Computed values

With HSE06 ΔSCF on r2SCAN geometries, we obtain for an O atom (of a hydroxyl; neighbours In at 2.13 Å (which has 5 O), In at 2.16 Å (6 O); H at 0.982 Å; 0.98 Å from the defect) at interstitial H (charge -1; as a hydroxyl; nearest metals Zn at 2.3 Å, In at 2.5 Å, In at 2.6 Å, In at 3.0 Å and Ga at 3.5 Å) in amorphous InGaZnO4 with a low mass density of 5.53 g cm⁻³ (remark: a learned potential made the glass; metals trap two of the electrons, and in HSE06 such forms are almost never as stable as charge +1; includes a lasting rearrangement of the glass; without the cell's charged background, about 0.2 eV higher per unit of positive charge) a ΔBE(O 1s) relative to the O mean in the defect-free film of 0.48 eV.

With ωB97X-D3(BJ), we obtain for gaseous As2H4⁺ (doublet, cation of: diarsane) a length of the As–H bond of 1.505 angstrom and an interatomic distance d(As-As) of 2.354 angstrom.

Calculations on Si nitride Si-N scission by HF (Si(NH2)3-NHSiH3 cluster, aqueous phase) (3 added explicit waters, c(etchant) = 1 mol/L, along the associative path) with LC-ωPBE-D3(BJ)/SMD//B3LYP-D4 (remark: this method missed its lab check; the change with temperature is unreliable; probably overstates the barrier, as another protonated group would leave first; ωB97M-V's Si-N barriers are far below those from measured etch rates) yield a common logarithm of the transition-state theory (TST) rate per bond per second in 1 molar etchant at 80 °C of 4.2.

With harmonic transition-state theory on optB88-vdW//rev-vdW-DF2, we obtain for the reaction Al(CH3CH(CH2)CH3)2(CH2CHCH2)* → Al(CH3CH(CH2)CH3)2* + CH2CHCH2* on Al/Rh-terminated RhAl(110) (remark: the same calculation in rev-vdW-DF2 missed its lab check on barriers; the barrier may be far too high, as the path may not begin at the reactant's lowest pose; the path may not begin at the reactant's pose; no saddle was found on the path) a log10(k_rev/s⁻¹) at 300 °C, per site at unit coverages of 4.5 and a log10 of the reaction probability per incident gas molecule at 300 °C of 0.0.

Calculations on a N vacancy (V(N)) in β-Si3N4 (P6_3/m) (charge +2, spin 1/2, on the N site with 3 Si at a mean 1.73 Å, about Cs symmetry, nucleus: N with 3 Si at 1.68 to 1.76 Å, 4.71 Å from the atom with the most spin) with hybrid DFT (HSE06) (remark: this charge is never the stable one) yield a smallest-magnitude principal value of the ¹⁴N hyperfine tensor of 9.86 MHz, a nitrogen-14 hyperfine interaction tensor eigenvalue with the middle absolute value of 10.0 MHz, a ¹⁴N hyperfine A-tensor eigenvalue with the largest absolute value of 16.1 MHz and a core contribution to A_iso(¹⁴N) of -1.79 MHz.

With DFT (PBEsol), we obtain for the titanium aluminum nitride Ti2AlN (P6_3/mmc) (r²SCAN geometry) an average Fermi velocity of 4.04 ×10⁵ m/s.

Calculations on the initial uptake of MoF6 with no inhibitor on bare Mo(110) versus bare amorphous Al2O3 (precursor supplied at 10 Pa) with transition-state theory on r2SCAN+rVV10 (no better than guessing on published processes) (remark: this method missed its lab check on sticking probabilities; first steps on ideal surfaces, not a film's selectivity; one patch of a glass that a learned potential made; this approach missed its lab check on selectivity; uptake on Mo(110) may be too high; uptake on bare Al2O3 may be too high) yield a log10 of the uptake rate on Mo(110) over that on bare Al2O3 (250 °C) of 0.0, a log10 of the uptake rate on Mo(110) over that on bare Al2O3 (400 °C) of 0.0 and a log10 of the uptake rate on Mo(110) over that on bare Al2O3 (550 °C) of 0.0.

With rev-vdW-DF2, we obtain for N2 on Mo(110) with 5.3 preadsorbed CN per nm² (supercell area of 1.12 nm²) a d_min(N–Mo), adsorbate N to surface Mo of 2.04 angstrom and a nitrogen–nitrogen bond length in the adsorbate of 1.28 angstrom.

With r2SCAN+rVV10, we obtain for the reaction Mo(CO)6 → Mo(CO)5* + CO on amorphous MoO3 with 4.1 OH/nm² (model of the native oxide on Mo) (surface cell area 1.46 nm²) (remark: not checked against measurements; one patch of a glass that a learned potential made) a reaction energy from the separated reactants to the separated products of 0.32 eV.

Calculations on the dissociation of an isolated CaI2 molecule into CaI and I⁻ upon capture of a free electron with ωB97M-V//ωB97X-D3(BJ) (remark: not checked against measurements) yield an Eth (thermochemical, 0 K) of 0.76 eV.

With DFT (r2SCAN), we obtain for P21/c monoclinic ZrO2 with 6.25% Gd and 3.12% Ge cation-site substitution and 1.56% compensating O-site vacancies (no applied stress, one SQS realization with cell contents Zr29Gd2GeO63) (remark: not checked against measurements) an energy difference from the polar Pca2_1 phase, E − E(Pca2_1) of -35.0 meV per formula unit.

With r2SCAN+rVV10//rev-vdW-DF2, we obtain for the reaction Ir(MeCp)(cod)(g) + 75/2 O3(g) → Ir(s) + 14 CO2(g) + 75/2 O2(g) + 19/2 H2O(g) (cod: 1,5-cyclooctadiene) (remark: this method missed its lab check, putting depositions too far uphill) an E_elec(products) − E_elec(reactants) of -144.88 eV, a free energy of reaction, ΔGr, at 200 °C and a partial pressure of 1 bar for each gas of -160.08 eV, a free energy of reaction, ΔGr, at 300 °C and a partial pressure of 1 bar for each gas of -163.38 eV and a free energy of reaction, ΔGr, at 400 °C and a partial pressure of 1 bar for each gas of -166.60 eV.

Calculations on an In atom (neighbours O at 2.09, 2.11, 2.16, 2.18 and 2.27 Å; nearest metal Ga at 2.97 Å; 3.97 Å from the defect) at an O vacancy holding one H (charge 0; as H on metal; the missing O was bonded to 1 In, 1 Ga and 1 Zn; nearest metals In at 2.0 Å, Zn at 2.1 Å, Ga at 2.5 Å, Ga at 3.2 Å and Zn at 3.5 Å) in a-InGaZnO (In:Ga:Zn = 1:2:1) with HSE06 on r2SCAN geometries (remark: not checked against measurements; a learned potential made the glass; this method's Ga and In couplings were 30 to 70% too small in two measured radicals; the isotropic part lacks core polarization; this form is never the stable one in HSE06) yield an isotropic ¹¹⁵In HFCC of -41.7 MHz, a smallest-magnitude principal value of the ¹¹⁵In hyperfine tensor of -39.6 MHz, a principal ¹¹⁵In hyperfine coupling constant of intermediate magnitude of -41.0 MHz and an A_max(¹¹⁵In) (hyperfine principal value of largest magnitude) of -44.4 MHz.

With r2SCAN-D4//ωB97X-D3(BJ), we obtain for the gas-phase electron–SnCl2Br2 collision process yielding the SnCl2Br⁺ fragment ion, a neutral Br atom and 2 free electrons (remark: not checked against measurements) an Eth (thermochemical, 0 K) of 11.56 eV.

Calculations on the removal of one surface atom as SiF4(g) on 4H-SiC(0001), with one H on each top Si atom, after adsorbing 6.1 HF per nm² (0.98 nm² supercell) with rev-vdW-DF2//r2SCAN+rVV10 (remark: not checked against measurements; a rebuilt layer, which a real surface needn't reach; an upper bound; on the hexagonally stacked one of this polytype's two terraces) yield a removal energy at the easiest site found, with any ligands taken from the surface of 3.27 eV.

Calculations on the gas-phase reaction Ru(PhEt)(chd) → Ru(chd) + PhEt (PhEt: ethylbenzene, chd: 1,3-cyclohexadiene) with RPBE//PBE0-D3(BJ) (remark: not checked against measurements) yield a heat of reaction, ΔH, at 298 K of 222.5 kJ mol⁻¹.

With harmonic transition-state theory on r2SCAN+rVV10//rev-vdW-DF2, we obtain for NH3* + Cl* -> NH2* + HCl* on N/Ti-terminated TiN (100) (remark: the same calculation in rev-vdW-DF2 missed its lab check on barriers; freeing the products takes more than this barrier; a lower minimum lies just before the saddle; no saddle, and the path may rise further; a reactant or product has no intact minimum) a log10 of the forward rate constant in s⁻¹ at 200 °C, per site at unit coverages of -6.7, a log10 of the forward rate constant in s⁻¹ at 300 °C, per site at unit coverages of -3.1 and a log10 of the forward rate constant in s⁻¹ at 400 °C, per site at unit coverages of -0.5.

With ωB97X-D3(BJ), we obtain for gaseous AsOI2⁺ (singlet, rearranged, cation of: diiodooxoarsenic) a mode 1 harmonic frequency (6 modes sorted low to high) of 64 cm⁻¹, a mode 2 harmonic frequency (6 modes sorted low to high) of 122 cm⁻¹, a mode 3 harmonic frequency (6 modes sorted low to high) of 126 cm⁻¹, a mode 4 harmonic frequency (6 modes sorted low to high) of 186 cm⁻¹, a mode 5 harmonic frequency (6 modes sorted low to high) of 248 cm⁻¹ and a mode 6 harmonic frequency (6 modes sorted low to high) of 1148 cm⁻¹.

Calculations on the hcp Ru(0001) / 3 atomic planes of N-terminated rock-salt TiN(111) / CsCl-type RuAl(110) junction (stack listed bottom to top, 12:10:6 surface unit cells, maximum strain 3.8%, twist between close-packed rows of successive crystals 27° then 21°) with LAK + Landauer transport (remark: the same calculation in r2SCAN missed its lab check on sharp joins of pure metals; an idealized interface) yield an areal resistance of 3.87 fΩ m², an average electron reflection coefficient, incident from the bottom Ru of 86.9 %, a R̄ (incident from the upper RuAl) of 83.6 % and a specific Landauer conductance (per unit area) of 0.2204 ×10¹⁵ S/m².

With DFT (r2SCAN), we obtain for one oxygen atom introduced into the amorphous W4N structure (mean across simulation boxes, uncorrected for zero-point motion) (remark: not checked against measurements; for H in metallic glasses such barriers are mostly above the measured ones; a learned potential made the glass) an activation energy for permeation per atom relative to triplet O2 gas of -0.62 eV.

Calculations on a free-standing (01-12) film of 8 cation layers cut from α (corundum, R-3c) Al2O3 (indexed on a 4.8 × 4.8 × 13.0 Å cell, with 1 H2O taken up on each face per 24 Å² cell) with r2SCAN on r2SCAN+rVV10 geometries (remark: not checked against measurements; sensitive to the arrangement of H) yield a size of the vacuum-level shift from one face to the other of 0.01 eV.

With r2SCAN+rVV10, we obtain for the reaction AsH3(g) → AsH2* + H* (dissociative adsorption; AsH2 goes to the Si atom and H to the Ge atom) at the two atoms of one dimer (bare Ge and bare Si) on bare germanium (001) wafer surface, 2×1 reconstructed (2.56 nm² supercell) (remark: this method missed its lab check on barriers) an Ea (relative to the adsorbed state) of 0.64 eV, an ETS relative to separated reactants of -0.31 eV and an Ea,rev of 1.70 eV.

Calculations on an isolated neutral Li–Y atom pair (lowest potential curve found, separated-atom asymptote set to zero) with scalar-relativistic ωB97M-V (remark: not checked against measurements) yield an interatomic potential energy U(r) at r = 0.35 Å of 753.4 eV, an interatomic potential energy U(r) at r = 0.4 Å of 548.0 eV, an interatomic potential energy U(r) at r = 0.45 Å of 403.1 eV, an interatomic potential energy U(r) at r = 0.5 Å of 301.0 eV, an interatomic potential energy U(r) at r = 0.6 Å of 176.9 eV and an interatomic potential energy U(r) at r = 0.7 Å of 111.1 eV.

Calculations on the reaction AlH2I* → AlHI* + H* on Al-terminated θ-CuAl2(001) with rev-vdW-DF2 (remark: this method puts whole depositions too far uphill) yield a reaction energy for separately adsorbed reactants and products of 0.17 eV.

With ωB97M-V//ωB97X-D3(BJ), we obtain for gaseous Ni(PF3)2 (name: bis(trifluorophosphine)nickel) (remark: not checked against measurements; the double hybrid and the other functionals disagree) a vertical ionisation energy (VIE) of 8.10 eV, an adiabatic IP of 7.18 eV, an adiabatic electron affinity Eea of 0.83 eV and an E(neutral) − E(anion) at the anion's equilibrium geometry of 1.07 eV.

Calculations on the Cl-loss channel forming HfBr3⁻ in DEA to gaseous HfClBr3 with PBE0-D3(BJ)//ωB97X-D3(BJ) (remark: not checked against measurements) yield an Eth (thermochemical, 0 K) of 3.94 eV.

With hybrid DFT (HSE06), we obtain for Ca2MgPt2 (Immm) (remark: not checked against measurements) a ballistic-limit conductance per cross-sectional area, current crossing the (001) plane of 0.399 ×10¹⁵ S/m², a ballistic-limit conductance per cross-sectional area, current crossing the (100) plane of 0.519 ×10¹⁵ S/m², a ballistic-limit conductance per cross-sectional area, current crossing the (010) plane of 0.540 ×10¹⁵ S/m², a ballistic-limit conductance per cross-sectional area, current crossing the (110) plane of 0.537 ×10¹⁵ S/m², a ballistic-limit conductance per cross-sectional area, current crossing the (101) plane of 0.524 ×10¹⁵ S/m² and a ballistic-limit conductance per cross-sectional area, current crossing the (011) plane of 0.517 ×10¹⁵ S/m².

With a collision-limit estimate on ωB97M-V//PBE0-D3(BJ), we obtain for the gas-phase reaction InMe3(OMe2) → InMe3 + Me2O (remark: not checked against measurements) a log10 of an upper bound on the high-pressure rate constant in s⁻¹ at 200 °C of 11.9 and a log10 of an upper bound on the high-pressure rate constant in s⁻¹ at 300 °C of 12.9.

With LAK on r2SCAN geometries, we obtain for InGaZnO4 (R3m) with Hf on 11.1% of the Zn sites (1.4×10²¹ cm⁻³) (crystal with Ga and Zn in separate layers, periodic array of neutral dopants, at the undoped r2SCAN lattice, no spin-orbit coupling) (remark: not checked against measurements) a zone-folding-corrected Fermi velocity ratio vF(doped)/vF(undoped band) of 1, a Bloch character of the unfolded band at the Fermi energy of 97 %, a Hf character of the band at the Fermi surface of 1.0 % and a band weight on replaced host atom (undoped, at FS) of 1.2 %.

With DFT (LDA), we obtain for the perovskite compound PbTiO3 ((001) thin film at a biaxial misfit strain of +3%, Amm2 symmetry, a ≤ b in pseudocubic notation) (remark: the same calculation in PBEsol on the r2SCAN+rVV10 structure missed its lab check; functionals give different space groups) an ε∞ along a of 7.11, a high-frequency dielectric constant along b of 7.11 and an optical-frequency dielectric constant for E ∥ c of 7.60.

Calculations on Al(CH3)I2 adsorbed on Al-terminated Al3Ti(110) with rev-vdW-DF2 (remark: some starts fell apart, so it may be short-lived) yield a d_min(Al–Ti), adsorbate Al to surface Ti of 2.76 angstrom, a shortest bond from adsorbate Al to surface Al of 2.95 angstrom, a d_min(I–Al), adsorbate I to surface Al of 2.71 angstrom, an aluminum–carbon bond length in the adsorbate of 1.99 angstrom, a carbon–hydrogen bond length in the adsorbate of 1.10 angstrom and an aluminum–iodine bond length in the adsorbate of 2.92 angstrom.

Calculations on the reaction BuSH → SBu* + H* (by S-H scission; BuSH = butanethiol) on bare amorphous HfO2 surface (A = 1.19 nm², P = 10 Pa) with transition-state theory on ωB97M-V//r2SCAN+rVV10 (remark: r2SCAN+rVV10 missed its lab check on sticking probabilities; no saddle was found; one patch of a glass that a learned potential made; the product can fall back, so it assumes a further step that takes 1 s) yield a log₁₀ of the net reaction rate per surface site (s⁻¹) at 150 °C, side reactions ignored of 4.4, a log₁₀ of the net reaction rate per surface site (s⁻¹) at 250 °C, side reactions ignored of 4.4, a log₁₀ of the net reaction rate per surface site (s⁻¹) at 350 °C, side reactions ignored of 3.7 and a log₁₀ of the net reaction rate per surface site (s⁻¹) at 450 °C, side reactions ignored of 1.4.